r2SCAN run on Ce2Ni3Si5 [Ibam] finished: volumetric mass density = 6.34 g cm⁻³, energy relative to the most stable decomposition products = -9 meV/atom, atomisation energy per atom = 5.31 eV per atom, N(EF) = 0.64 per eV per atom
r2SCAN run on Ba2ZnF6 [I4/mmm] finished: volumetric mass density = 5.56 g cm⁻³, atomisation energy per atom = 4.87 eV per atom
PBE run on YCu5S4 [C2/c], no spin finished: volumetric mass density = 5.17 g cm⁻³, atomisation energy per atom = 4.03 eV per atom
r2SCAN+rVV10 run on Ca3Tl [Fm-3m] finished: volumetric mass density = 4.21 g cm⁻³, atomisation energy per atom = 2.46 eV per atom, N(EF) = 0.783 per eV per atom
PBEsol run on CaAuP [P63/mmc] finished: volumetric mass density = 7.33 g cm⁻³, N(EF) = 0.118 per eV per atom
r2SCAN run on RbPaS3 [I4/mcm] finished: volumetric mass density = 4.74 g cm⁻³, atomisation energy per atom = 4.99 eV per atom
r2SCAN+rVV10 run on VHTe2 [P63/mmc] finished: volumetric mass density = 6.66 g cm⁻³, energy relative to the most stable decomposition products = 111 meV/atom, atomisation energy per atom = 3.37 eV per atom
r2SCAN+rVV10 run on CsFeTe2 [I-4m2] finished: volumetric mass density = 5.26 g cm⁻³, energy relative to the most stable decomposition products = 80 meV/atom, atomisation energy per atom = 3.26 eV per atom
r2SCAN run on AuBrF [C2/m] finished: volumetric mass density = 7.28 g cm⁻³, energy relative to the most stable decomposition products = 18 meV/atom, atomisation energy per atom = 2.47 eV per atom
PBE run on Pd13Ga5 [C2/m] finished: volumetric mass density = 10.57 g cm⁻³, energy relative to the most stable decomposition products = 1 meV/atom, atomisation energy per atom = 3.95 eV per atom, N(EF) = 0.29 per eV per atom
r2SCAN run on BaCo2Ga4 [P4/mmm], no spin finished: volumetric mass density = 6.62 g cm⁻³, atomisation energy per atom = 3.38 eV per atom, N(EF) = 0.537 per eV per atom
r2SCAN+rVV10 run on Bi(N3)3 [P-1] finished: volumetric mass density = 4.14 g cm⁻³, energy relative to the most stable decomposition products = 567 meV/atom, atomisation energy per atom = 4.05 eV per atom
PBE run on YVO4 [P4/nbm], no spin finished: volumetric mass density = 4.72 g cm⁻³, atomisation energy per atom = 6.62 eV per atom; vs measured: YVO4 (zircon, I41/amd): density 4.21 g/cm³
PBE run on ScFe2Rh5 [I4/mmm] finished: volumetric mass density = 9.82 g cm⁻³, energy relative to the most stable decomposition products = 10 meV/atom, atomisation energy per atom = 5.65 eV per atom, N(EF) = 0.96 per eV per atom
r2SCAN run on ScTi2Se4 [C2/m] finished: volumetric mass density = 5.13 g cm⁻³, energy relative to the most stable decomposition products = 42 meV/atom, atomisation energy per atom = 4.89 eV per atom, N(EF) = 0.35 per eV per atom
PBE run on LuIr3B2 [P6/mmm] finished: volumetric mass density = 15.98 g cm⁻³, energy relative to the most stable decomposition products = -38 meV/atom, atomisation energy per atom = 7.10 eV per atom, N(EF) = 0.29 per eV per atom
r2SCAN+rVV10 run on MnBr2 [C2/m] finished: volumetric mass density = 4.62 g cm⁻³, energy relative to the most stable decomposition products = 24 meV/atom, atomisation energy per atom = 3.34 eV per atom; vs measured: MnBr2 (P-3m1): density 4.385 g/cm³ (298 K, specific gravity 25/4 C), cohesive energy 209.4 kcal/mol (experimental atomization energy per formula unit)
PBE run on LiNi4Ga [Amm2] finished: volumetric mass density = 7.59 g cm⁻³, energy relative to the most stable decomposition products = 44 meV/atom, atomisation energy per atom = 4.05 eV per atom, N(EF) = 0.94 per eV per atom
PBE run on Sr4As2O [I4/mmm] finished: volumetric mass density = 4.39 g cm⁻³, energy relative to the most stable decomposition products = -38 meV/atom, atomisation energy per atom = 3.83 eV per atom
r2SCAN+rVV10 run on Pb2OF2 [P42/nmc] finished: volumetric mass density = 8.35 g cm⁻³, atomisation energy per atom = 4.23 eV per atom; vs measured: density 8.16 g/cm³ (single crystal, measured density)
r2SCAN run on Hf6Ir7Al16 [Fm-3m] finished: volumetric mass density = 10.33 g cm⁻³, energy relative to the most stable decomposition products = 0 meV/atom, atomisation energy per atom = 5.92 eV per atom, N(EF) = 0.52 per eV per atom
r2SCAN+U run on BeMn2O4 [I41/amd] finished: volumetric mass density = 4.64 g cm⁻³, energy relative to the most stable decomposition products = 100 meV/atom
r2SCAN+U run on LiMgNiTeO6 [P1] finished: volumetric mass density = 5.09 g cm⁻³, energy relative to the most stable decomposition products = 13 meV/atom
r2SCAN+rVV10 run on Cd3P2 [P42/nmc] finished: volumetric mass density = 5.67 g cm⁻³, atomisation energy per atom = 2.31 eV per atom, N(EF) = 0.00 per eV per atom; vs measured: Cd3P2 (tetragonal Zn3P2 type, P42/nmc): density 5.6 g/cm³ (X-ray)